Relaxed structures from a DFT study of these cases:
- tricarbonyl(trimethylenemethane)ruthenium adsorbed on a full inhibitor layer of (dimethylamino)trimethylsilane (bound by SiMe3(NMe2) + H* → SiC3H9* + C2H7N; 3.1 per nm²) on hydroxylated monoclinic HfO2(-111), with 2.3 terminal OH and 2.3 bridging OH per nm²
- the reaction Ru(tmm)(CO)3 → RuC7H6O3* (in which the surface's O-H bond parts; Ru(tmm)(CO)3 = tricarbonyl(trimethylenemethane)ruthenium) at a full inhibitor layer of (dimethylamino)trimethylsilane (bound by SiMe3(NMe2) + H* → SiC3H9* + C2H7N; 3.1 per nm²) on hydroxylated monoclinic HfO2(-111), with 2.3 terminal OH and 2.3 bridging OH per nm²
- the reaction Ru(tmm)(CO)3 → Ru(tmm)(CO)2* + CO (Ru(tmm)(CO)3 = tricarbonyl(trimethylenemethane)ruthenium) at a full inhibitor layer of (dimethylamino)trimethylsilane (bound by SiMe3(NMe2) + H* → SiC3H9* + C2H7N; 3.1 per nm²) on hydroxylated monoclinic HfO2(-111), with 2.3 terminal OH and 2.3 bridging OH per nm²
- tricarbonyl(trimethylenemethane)ruthenium adsorbed on a full inhibitor layer of (dimethylamino)trimethylsilane (bound by SiMe3(NMe2) + H* → SiC3H9* + C2H7N; 3.1 per nm²), less one molecule per cell, on hydroxylated monoclinic HfO2(-111), with 2.3 terminal OH and 2.3 bridging OH per nm²
- the reaction Ru(tmm)(CO)3 → RuC7H6O3* (in which the surface's O-H bond parts; Ru(tmm)(CO)3 = tricarbonyl(trimethylenemethane)ruthenium) at a full inhibitor layer of (dimethylamino)trimethylsilane (bound by SiMe3(NMe2) + H* → SiC3H9* + C2H7N; 3.1 per nm²), less one molecule per cell, on hydroxylated monoclinic HfO2(-111), with 2.3 terminal OH and 2.3 bridging OH per nm²
- the reaction Ru(tmm)(CO)3 → Ru(tmm)(CO)2* + CO (Ru(tmm)(CO)3 = tricarbonyl(trimethylenemethane)ruthenium) at a full inhibitor layer of (dimethylamino)trimethylsilane (bound by SiMe3(NMe2) + H* → SiC3H9* + C2H7N; 3.1 per nm²), less one molecule per cell, on hydroxylated monoclinic HfO2(-111), with 2.3 terminal OH and 2.3 bridging OH per nm²

They can include metastable forms and reference structures, such as a clean host or a free molecule. Learned potentials proposed many of the starting structures, and made any amorphous part.

A slab (C19H50Hf36O81RuSi4), relaxed in r2SCAN+rVV10 with the first 45 atoms held:
191
Lattice="11.8704 0 0 -4.9449 11.0328 0 0 0 32.5" pbc="T T F"
H 5.751 0.775 6.004
H 0.148 4.439 6
H 6.411 8.122 6.001
O 6.536 0.742 6.556
O 0.933 4.409 6.553
O 7.196 8.091 6.554
H 7.313 2.317 6.789
H 1.708 5.995 6.787
H -3.897 9.674 6.787
O 7.827 3.063 7.194
O 2.221 6.74 7.193
O -3.384 10.418 7.194
O 10.59 0.437 7.717
O 4.985 4.115 7.717
O -0.62 7.793 7.717
O 4.18 0.523 7.891
O -1.425 4.201 7.891
O 4.84 7.878 7.891
O 1.743 1.992 8.309
Hf 9.5 2.307 8.263
O 8.008 5.67 8.308
Hf 3.895 5.984 8.263
O 2.403 9.348 8.307
Hf -1.71 9.662 8.263
Hf 6.26 0.164 8.485
O 8.253 0.694 8.528
Hf 3.756 2.563 8.468
Hf 0.655 3.841 8.484
O 2.648 4.372 8.528
Hf -1.849 6.241 8.467
Hf 6.92 7.519 8.484
O -2.957 8.05 8.527
Hf 4.416 9.918 8.467
Hf 0.508 0.409 8.787
Hf 6.774 4.087 8.787
Hf 1.168 7.764 8.787
O 5.817 2.115 9.188
O 0.213 5.793 9.187
O 6.478 9.47 9.187
O -0.555 2.245 9.378
O 5.71 5.923 9.378
O 0.105 9.6 9.378
O 8.502 3.201 9.729
O 2.897 6.879 9.728
O -2.708 10.556 9.728
O 3.708 2.796 10.434
O -1.9 6.476 10.438
O 4.374 10.146 10.43
O 6.62 0.155 10.783
O 1.017 3.836 10.787
O 7.288 7.507 10.791
O 0.206 0.299 10.947
O 6.472 3.983 10.943
O 0.861 7.656 10.943
Hf 5.489 1.978 11.291
Hf -0.118 5.661 11.295
Hf 6.163 9.329 11.294
Hf -0.262 2.289 11.54
Hf 6.001 5.969 11.543
Hf 0.391 9.643 11.548
O 4.215 0.413 11.567
O -1.391 4.089 11.556
O 4.878 7.766 11.556
O 9.643 1.675 11.717
Hf 8.514 3.496 11.748
O 4.033 5.361 11.712
Hf 2.906 7.173 11.744
O -1.575 9.028 11.715
Hf -2.698 10.838 11.754
Hf 8.366 0.117 11.98
Hf 2.753 3.81 11.999
Hf -2.853 7.477 12.024
O 1.788 1.798 12.334
O 2.434 9.157 12.327
O 8.038 5.476 12.351
O 7.236 1.951 12.504
O 1.626 5.637 12.513
O -3.974 9.303 12.522
O 4.532 2.965 12.854
O -1.091 6.605 12.878
O 5.182 10.268 12.861
O -0.216 2.682 13.55
O 6.054 6.363 13.566
O 0.415 9.999 13.565
O 8.835 3.533 13.9
O 3.246 7.221 13.897
O -2.356 10.894 13.924
O 8.043 0.001 14.085
O 2.424 3.69 14.112
O -3.179 7.365 14.153
Hf 1.514 1.703 14.452
Hf 7.759 5.367 14.485
Hf 2.156 9.059 14.453
O 0.226 0.155 14.768
O 5.63 1.398 14.843
Hf 7.624 1.937 14.794
Hf 4.512 3.217 14.807
Hf 2.036 5.678 14.827
Hf -1.1 6.896 14.838
O 0.896 7.502 14.816
Hf 5.178 10.573 14.81
O 6.534 3.764 14.905
Hf -3.571 9.357 14.887
Hf -1.245 3.484 15.038
O 0.055 5.092 14.967
Hf 5.02 7.169 15.05
O 6.334 8.768 14.999
Hf -0.579 10.834 15.078
O 9.732 1.571 15.313
O 4.115 5.237 15.283
O -1.474 8.9 15.35
O -2.357 5.309 15.548
O 3.924 9.009 15.519
O 3.266 1.683 15.564
O 0.46 2.651 16.09
O 6.64 6.184 16.125
O 1.156 10.041 16.088
H 1.652 10.774 16.504
H 0.977 3.304 16.577
O 7.498 1.51 16.778
O 2.027 5.869 16.824
O -3.574 9.726 16.842
H -0.748 7.523 17.295
H 5.849 3.336 17.483
H 9.368 3.714 17.492
H 4.305 4.273 17.523
H -1.084 5.76 17.466
H 5.477 10.918 17.457
H 3.947 0.509 17.608
H 4.206 7.252 17.643
H 10.702 2.531 17.7
Si 6.26 5.799 17.698
H 3.963 10.008 17.719
H -0.61 9.794 17.793
C 5.322 4.193 17.918
C -0.566 6.618 17.897
H 1.094 1.554 17.969
H 5.667 8.183 18.045
H 1.919 8.737 18.021
Si 8.522 1.424 18.053
C 9.736 2.865 18.084
C 4.558 10.857 18.059
Si 1.268 6.359 18.183
C 5.16 7.224 18.187
C -1.192 10.627 18.189
H 8.613 6.264 18.304
Si -3.036 10.271 18.28
C 1.088 0.834 18.786
C 7.779 5.735 18.765
C 1.857 8.009 18.835
H -1.048 6.826 18.856
H 5.234 3.989 18.991
H 8.088 4.708 18.955
H 0.055 0.695 19.109
H 9.911 3.257 19.09
H 4.897 10.624 19.073
H 1.107 4.066 19.161
H 4.876 7.151 19.24
H -0.797 10.838 19.187
H 2.815 7.981 19.351
C 1.499 5.036 19.486
H -2.739 8.133 19.547
H 1.111 8.382 19.545
H 6.782 0.613 19.617
H 1.638 1.259 19.629
C 7.497 1.442 19.618
C -3.339 9.037 19.647
H 6.937 2.375 19.717
H 2.564 4.911 19.702
H 7.579 6.201 19.733
H 7.479 8.741 19.683
H 4.689 1.876 20.229
H 3.073 2.741 20.361
H 0.996 5.303 20.419
H 8.133 1.335 20.501
H -3.095 9.493 20.61
C 3.947 2.345 20.862
O -0.317 9.548 21.737
C 4.369 2.951 22.087
C -0.762 10.532 22.118
O 0.516 0.645 22.226
H 6.214 1.815 22.163
C 1.633 0.824 22.399
H 2.417 3.813 22.468
Ru 3.488 1.176 22.721
C 5.439 2.282 22.757
C 3.307 3.404 22.93
H 5.728 2.619 23.745
H 3.545 3.771 23.92
C 3.451 0.751 24.585
O 3.446 0.528 25.707

A slab (C19H50Hf36O81RuSi4), relaxed in r2SCAN+rVV10 with the first 45 atoms held:
191
Lattice="11.8704 0 0 -4.9449 11.0328 0 0 0 32.5" pbc="T T F"
H 5.751 0.775 6.004
H 0.148 4.439 6
H 6.411 8.122 6.001
O 6.536 0.742 6.556
O 0.933 4.409 6.553
O 7.196 8.091 6.554
H 7.313 2.317 6.789
H 1.708 5.995 6.787
H -3.897 9.674 6.787
O 7.827 3.063 7.194
O 2.221 6.74 7.193
O -3.384 10.418 7.194
O 10.59 0.437 7.717
O 4.985 4.115 7.717
O -0.62 7.793 7.717
O 4.18 0.523 7.891
O -1.425 4.201 7.891
O 4.84 7.878 7.891
O 1.743 1.992 8.309
Hf 9.5 2.307 8.263
O 8.008 5.67 8.308
Hf 3.895 5.984 8.263
O 2.403 9.348 8.307
Hf -1.71 9.662 8.263
Hf 6.26 0.164 8.485
O 8.253 0.694 8.528
Hf 3.756 2.563 8.468
Hf 0.655 3.841 8.484
O 2.648 4.372 8.528
Hf -1.849 6.241 8.467
Hf 6.92 7.519 8.484
O -2.957 8.05 8.527
Hf 4.416 9.918 8.467
Hf 0.508 0.409 8.787
Hf 6.774 4.087 8.787
Hf 1.168 7.764 8.787
O 5.817 2.115 9.188
O 0.213 5.793 9.187
O 6.478 9.47 9.187
O -0.555 2.245 9.378
O 5.71 5.923 9.378
O 0.105 9.6 9.378
O 8.502 3.201 9.729
O 2.897 6.879 9.728
O -2.708 10.556 9.728
O 3.705 2.78 10.432
O -1.906 6.465 10.44
O 4.368 10.137 10.432
O 6.617 0.15 10.785
O 1.01 3.832 10.787
O 7.285 7.504 10.789
O 0.204 0.297 10.944
O 6.474 3.982 10.942
O 0.862 7.657 10.94
Hf 5.492 1.973 11.293
Hf -0.124 5.663 11.298
Hf 6.162 9.329 11.292
Hf -0.265 2.281 11.542
Hf 6.004 5.963 11.54
O 4.22 0.411 11.596
O -1.387 4.09 11.591
O 4.882 7.767 11.577
Hf 0.389 9.638 11.552
O 9.634 1.675 11.699
O 4.032 5.361 11.699
Hf 2.908 7.174 11.742
O -1.581 9.032 11.695
Hf 8.512 3.492 11.751
Hf -2.7 10.835 11.756
Hf 8.361 0.117 11.985
Hf 2.755 3.804 11.982
Hf -2.855 7.48 12.025
O 1.785 1.79 12.338
O 2.433 9.153 12.337
O 8.043 5.472 12.361
O 7.236 1.951 12.501
O 1.63 5.637 12.504
O -3.976 9.302 12.518
O 4.54 2.981 12.843
O -1.074 6.661 12.866
O 5.194 10.297 12.857
O -0.25 2.596 13.559
O 6.046 6.328 13.563
O 0.403 9.943 13.58
O 8.817 3.523 13.917
O 3.225 7.213 13.9
O -2.376 10.878 13.939
O 2.42 3.672 14.081
O 3.083 11.025 14.087
O -3.183 7.353 14.152
Hf 1.498 1.692 14.464
Hf 7.751 5.358 14.499
Hf 2.148 9.04 14.471
O 5.615 1.383 14.799
Hf 7.608 1.93 14.813
Hf 4.503 3.215 14.797
O 0.004 5.068 14.794
Hf 2.011 5.625 14.798
Hf -1.105 6.884 14.835
Hf 5.174 10.571 14.805
O 0.237 0.138 14.875
O 6.514 3.764 14.928
O 0.921 7.458 14.939
O 6.322 8.758 14.946
Hf -3.575 9.332 14.912
Hf -1.252 3.469 15.038
Hf 5.014 7.165 15.023
Hf -0.586 10.824 15.077
O 9.707 1.546 15.337
O 4.09 5.248 15.299
O -1.473 8.892 15.35
O 3.922 9.017 15.526
O 3.265 1.686 15.552
O -2.359 5.309 15.569
O 0.475 2.714 16.079
O 6.629 6.222 16.117
O 1.143 10.026 16.106
H 0.999 3.424 16.492
H 1.637 10.745 16.54
O 7.414 1.589 16.795
O 1.836 5.303 16.779
O -3.592 9.52 16.894
H -0.301 7.555 17.288
H -1.192 5.992 17.446
H 3.808 0.531 17.502
H 9.463 3.651 17.467
H 4.616 7.938 17.611
H 10.623 2.31 17.708
H 5.653 3.712 17.741
H 4.225 4.778 17.704
H 4.866 10.646 17.699
H 0.908 1.387 17.849
Si 6.345 6.085 17.752
H -0.628 9.857 17.801
C -0.447 6.653 17.899
H 6.263 8.512 17.857
C 9.724 2.788 18.097
C 5.22 4.641 18.132
C 5.553 7.73 18.142
C -1.259 10.679 18.145
Si 8.305 1.555 18.165
Si 1.205 5.822 18.19
H 8.658 6.641 18.328
H 3.309 10.099 18.318
Si -3.068 10.191 18.289
H 2.365 8.009 18.38
C 4.071 10.876 18.415
H 8.362 4.915 18.559
C 0.891 0.683 18.682
C 7.934 5.907 18.679
H -0.878 7 18.841
H -0.151 0.436 18.893
H 0.426 3.573 18.937
C 2.278 7.111 18.998
H 9.968 3.2 19.08
H -0.866 10.989 19.119
H 5.117 4.51 19.214
H 3.281 6.733 19.197
H 5.309 7.854 19.199
C 1.042 4.372 19.351
H 4.517 10.775 19.408
H 1.291 1.184 19.567
H 6.315 1.368 19.643
C 7.231 1.963 19.64
H 2.028 3.946 19.56
H 6.948 3.017 19.657
H 7.774 6.072 19.749
H -2.518 8.212 19.746
C -3.208 9.055 19.772
H 1.833 7.417 19.949
H 7.65 8.663 19.89
H 0.599 4.672 20.305
H 7.769 1.751 20.569
H -2.978 9.647 20.663
O 1.967 9.89 20.965
H 4.311 6.873 21.212
H 6.053 7.386 21.518
C 2.86 9.653 21.64
O 11.363 0.069 21.663
C 5.033 7.328 21.878
C 5.605 10.416 22.083
Ru 4.301 9.233 22.828
H 2.68 6.889 23.05
C 4.803 7.265 23.286
C 3.431 7.349 23.68
H 6.748 8.098 23.763
C 5.715 8.025 24.081
C 3.727 10.408 24.218
H 3.194 7.414 24.734
O 8.341 0.047 25.083
H 5.534 8.111 25.145

A slab (C19H50Hf36O81RuSi4), relaxed in r2SCAN+rVV10 with the first 45 atoms held:
191
Lattice="11.8704 0 0 -4.9449 11.0328 0 0 0 32.5" pbc="T T F"
H 5.751 0.775 6.004
H 0.148 4.439 6
H 6.411 8.122 6.001
O 6.536 0.742 6.556
O 0.933 4.409 6.553
O 7.196 8.091 6.554
H 7.313 2.317 6.789
H 1.708 5.995 6.787
H -3.897 9.674 6.787
O 7.827 3.063 7.194
O 2.221 6.74 7.193
O -3.384 10.418 7.194
O 10.59 0.437 7.717
O 4.985 4.115 7.717
O -0.62 7.793 7.717
O 4.18 0.523 7.891
O -1.425 4.201 7.891
O 4.84 7.878 7.891
O 1.743 1.992 8.309
Hf 9.5 2.307 8.263
O 8.008 5.67 8.308
Hf 3.895 5.984 8.263
O 2.403 9.348 8.307
Hf -1.71 9.662 8.263
Hf 6.26 0.164 8.485
O 8.253 0.694 8.528
Hf 3.756 2.563 8.468
Hf 0.655 3.841 8.484
O 2.648 4.372 8.528
Hf -1.849 6.241 8.467
Hf 6.92 7.519 8.484
O -2.957 8.05 8.527
Hf 4.416 9.918 8.467
Hf 0.508 0.409 8.787
Hf 6.774 4.087 8.787
Hf 1.168 7.764 8.787
O 5.817 2.115 9.188
O 0.213 5.793 9.187
O 6.478 9.47 9.187
O -0.555 2.245 9.378
O 5.71 5.923 9.378
O 0.105 9.6 9.378
O 8.502 3.201 9.729
O 2.897 6.879 9.728
O -2.708 10.556 9.728
O 3.706 2.793 10.434
O -1.902 6.476 10.439
O 4.373 10.143 10.431
O 6.62 0.154 10.783
O 1.015 3.834 10.786
O 7.287 7.507 10.791
O 0.207 0.299 10.946
O 6.472 3.982 10.943
O 0.86 7.656 10.943
Hf 5.489 1.977 11.291
Hf -0.121 5.662 11.296
Hf 6.164 9.328 11.295
Hf -0.262 2.287 11.539
Hf 6 5.968 11.542
Hf 0.391 9.642 11.548
O 4.216 0.413 11.573
O -1.39 4.089 11.563
O 4.879 7.767 11.562
O 9.641 1.675 11.711
Hf 8.513 3.495 11.747
O 4.032 5.36 11.706
Hf 2.906 7.171 11.745
O -1.575 9.029 11.713
Hf -2.699 10.836 11.756
Hf 8.367 0.116 11.98
Hf 2.752 3.809 11.997
Hf -2.854 7.479 12.027
O 1.789 1.796 12.338
O 8.039 5.476 12.35
O 2.435 9.155 12.328
O 7.235 1.949 12.504
O 1.625 5.636 12.51
O -3.975 9.304 12.522
O 4.535 2.971 12.852
O -1.091 6.611 12.878
O 5.19 10.279 12.863
O -0.22 2.663 13.551
O 6.046 6.349 13.565
O 0.413 9.992 13.565
O 8.83 3.527 13.897
O 3.243 7.21 13.899
O -2.365 10.892 13.933
O 2.424 3.69 14.109
O 3.098 11.03 14.083
O -3.181 7.365 14.155
Hf 1.511 1.702 14.456
Hf 7.757 5.363 14.48
Hf 2.153 9.054 14.453
O 0.232 0.151 14.815
O 5.627 1.396 14.833
Hf 7.622 1.932 14.793
Hf 4.512 3.218 14.805
Hf 2.031 5.671 14.829
Hf -1.103 6.894 14.841
O 0.896 7.497 14.823
Hf 5.177 10.571 14.814
O 6.534 3.76 14.92
O 0.047 5.088 14.943
Hf -3.573 9.352 14.912
Hf -1.249 3.481 15.033
O 6.33 8.765 14.991
Hf 5.019 7.164 15.051
Hf -0.579 10.833 15.076
O 9.729 1.571 15.316
O 4.112 5.233 15.306
O -1.477 8.903 15.349
O -2.36 5.3 15.544
O 3.923 9.005 15.512
O 3.266 1.688 15.563
O 0.457 2.666 16.093
O 6.656 6.201 16.105
O 1.154 10.036 16.087
H 1.651 10.772 16.498
H 0.975 3.326 16.569
O 7.49 1.467 16.769
O 1.992 5.821 16.827
O -3.584 9.656 16.885
H -0.694 7.624 17.226
H -1.162 5.885 17.384
H 5.5 10.901 17.429
H 9.328 3.661 17.468
H 3.915 0.542 17.578
H 6.013 3.404 17.578
H 4.449 4.289 17.612
H 4.217 7.262 17.633
Si 6.33 5.887 17.704
H 3.989 9.976 17.666
H 10.686 2.536 17.773
C -0.593 6.705 17.824
H -0.623 9.829 17.764
H 0.954 1.51 17.921
Si 8.516 1.373 18.043
C 5.472 4.256 18.002
H 5.662 8.254 17.956
C 4.577 10.824 18.021
C 9.692 2.843 18.104
H 1.992 8.664 18.084
Si 1.207 6.324 18.166
C 5.186 7.289 18.152
C -1.206 10.661 18.164
H 8.48 6.838 18.344
Si -3.041 10.274 18.295
H 8.493 5.098 18.627
C 7.885 5.997 18.699
C 1.033 0.824 18.764
H -1.093 6.941 18.768
C 1.87 7.92 18.877
H 4.909 10.574 19.034
H 0.028 0.639 19.144
H 9.798 3.263 19.108
H 0.823 4.032 19.081
H 5.401 4.089 19.082
H 4.929 7.257 19.214
H -0.795 10.879 19.155
C 1.3 4.952 19.433
H 2.809 7.823 19.417
H 6.779 0.494 19.562
H 1.598 1.315 19.561
C 7.483 1.331 19.598
H 2.347 4.727 19.647
H 1.127 8.316 19.577
H 6.913 2.256 19.703
H 7.659 6.161 19.755
H -2.597 8.284 19.782
H 7.576 8.764 19.834
C -3.271 9.14 19.764
H 3.339 2.861 19.948
H 4.869 1.87 20.158
H 0.821 5.238 20.375
H 8.102 1.218 20.492
C 4.018 2.352 20.619
H -3.077 9.731 20.665
O 3.805 6.321 21.483
C 3.507 1.82 21.844
H 1.783 3.132 21.829
C 4.077 5.269 21.847
O 7.544 3.848 21.988
C 6.419 3.725 22.16
H 5.361 0.793 22.301
C 2.487 2.606 22.462
Ru 4.54 3.522 22.461
C 4.499 1.292 22.727
H 2.135 2.327 23.447
H 4.203 0.976 23.72
C 4.58 3.961 24.322
O 4.575 4.186 25.444

A slab (C12H44Hf36O78Si4), relaxed in r2SCAN+rVV10 with the first 45 atoms held:
174
Lattice="11.8704 0 0 -4.9449 11.0328 0 0 0 27.5" pbc="T T F"
H 5.751 0.775 6.004
H 0.148 4.439 6
H 6.411 8.122 6.001
O 6.536 0.742 6.556
O 0.933 4.409 6.553
O 7.196 8.091 6.554
H 7.313 2.317 6.789
H 1.708 5.995 6.787
H -3.897 9.674 6.787
O 7.827 3.063 7.194
O 2.221 6.74 7.193
O -3.384 10.418 7.194
O 10.59 0.437 7.717
O 4.985 4.115 7.717
O -0.62 7.793 7.717
O 4.18 0.523 7.891
O -1.425 4.201 7.891
O 4.84 7.878 7.891
O 1.743 1.992 8.309
Hf 9.5 2.307 8.263
O 8.008 5.67 8.308
Hf 3.895 5.984 8.263
O 2.403 9.348 8.307
Hf -1.71 9.662 8.263
Hf 6.26 0.164 8.485
O 8.253 0.694 8.528
Hf 3.756 2.563 8.468
Hf 0.655 3.841 8.484
O 2.648 4.372 8.528
Hf -1.849 6.241 8.467
Hf 6.92 7.519 8.484
O -2.957 8.05 8.527
Hf 4.416 9.918 8.467
Hf 0.508 0.409 8.787
Hf 6.774 4.087 8.787
Hf 1.168 7.764 8.787
O 5.817 2.115 9.188
O 0.213 5.793 9.187
O 6.478 9.47 9.187
O -0.555 2.245 9.378
O 5.71 5.923 9.378
O 0.105 9.6 9.378
O 8.502 3.201 9.728
O 2.897 6.879 9.728
O -2.708 10.556 9.728
O 3.708 2.797 10.433
O -1.9 6.477 10.439
O 4.375 10.147 10.43
O 6.62 0.155 10.783
O 1.017 3.837 10.786
O 7.288 7.508 10.791
O 0.205 0.299 10.948
O 6.472 3.983 10.943
O 0.86 7.656 10.943
Hf 5.489 1.978 11.291
Hf -0.119 5.661 11.294
Hf 6.163 9.328 11.294
Hf -0.262 2.289 11.54
Hf 6.001 5.97 11.543
Hf 0.39 9.644 11.549
O 4.215 0.413 11.566
O -1.391 4.089 11.555
O 4.878 7.766 11.552
O 9.644 1.674 11.721
Hf 8.514 3.496 11.748
O 4.034 5.362 11.715
Hf 2.906 7.174 11.744
O -1.575 9.028 11.717
Hf -2.698 10.839 11.754
Hf 8.365 0.116 11.98
Hf 2.753 3.81 11.998
Hf -2.854 7.477 12.026
O 1.788 1.799 12.333
O 2.433 9.158 12.326
O 8.038 5.476 12.352
O 7.236 1.951 12.503
O 1.626 5.638 12.512
O -3.974 9.304 12.525
O 4.531 2.964 12.853
O -1.091 6.604 12.879
O 5.177 10.259 12.863
O -0.213 2.689 13.548
O 6.059 6.376 13.566
O 0.413 9.998 13.567
O 8.835 3.534 13.9
O 3.247 7.223 13.896
O -2.351 10.897 13.922
O 8.043 0.001 14.084
O 2.424 3.691 14.112
O -3.179 7.368 14.155
Hf 1.514 1.705 14.452
Hf 7.759 5.368 14.485
Hf 2.156 9.059 14.454
O 0.222 0.158 14.737
O 5.629 1.398 14.841
Hf 7.624 1.937 14.793
Hf 4.512 3.217 14.806
Hf 2.036 5.678 14.825
Hf -1.099 6.896 14.839
O 0.897 7.501 14.817
Hf 5.177 10.575 14.81
O 6.534 3.765 14.901
Hf -3.568 9.367 14.886
Hf -1.245 3.484 15.037
O 0.055 5.092 14.97
O 6.341 8.773 15.027
Hf 5.022 7.171 15.051
Hf -0.579 10.834 15.082
O 9.732 1.57 15.311
O 4.117 5.241 15.278
O -1.474 8.898 15.354
O -2.357 5.309 15.549
O 3.924 9.009 15.52
O 3.266 1.686 15.562
O 0.455 2.641 16.093
O 6.638 6.18 16.129
O 1.157 10.038 16.09
H 1.654 10.771 16.505
H 0.973 3.291 16.583
O 7.495 1.507 16.774
O 2.03 5.858 16.822
O -3.537 9.825 16.825
H -0.727 7.535 17.298
H -1.09 5.774 17.435
H 5.829 3.326 17.457
H 9.341 3.722 17.504
H 4.288 4.27 17.5
H 5.474 10.944 17.471
H 4.001 0.54 17.596
H 4.2 7.247 17.648
H 10.677 2.541 17.705
Si 6.248 5.784 17.698
H 3.973 10.015 17.732
H -0.563 9.83 17.829
C 5.301 4.18 17.9
C -0.565 6.617 17.885
H 5.668 8.17 18.048
Si 8.502 1.429 18.064
H 1.199 1.641 18.06
C 9.712 2.874 18.094
H 1.948 8.69 18.069
C 4.557 10.872 18.073
Si 1.261 6.32 18.184
C 5.155 7.214 18.19
C -1.149 10.673 18.198
H 8.621 6.169 18.292
Si -2.994 10.328 18.277
C 1.147 0.882 18.84
C 7.761 5.706 18.775
H -1.055 6.812 18.843
C 1.863 7.953 18.872
H 5.207 3.958 18.968
H 8.02 4.676 19.02
H 0.098 0.752 19.109
H 9.892 3.266 19.098
H 0.973 4.028 19.113
H 4.896 10.643 19.088
H 4.874 7.141 19.244
H -0.761 10.915 19.192
C 1.445 4.957 19.449
H 2.812 7.906 19.403
H -2.75 8.127 19.425
H 6.776 0.568 19.604
C 7.452 1.428 19.609
H 2.5 4.738 19.633
H 1.111 8.327 19.574
H 7.502 8.789 19.65
C -3.307 9.047 19.597
H 1.671 1.262 19.722
H 6.839 2.328 19.686
H 7.582 6.232 19.716
H 0.988 5.229 20.404
H 8.068 1.362 20.51
H -3.014 9.44 20.575
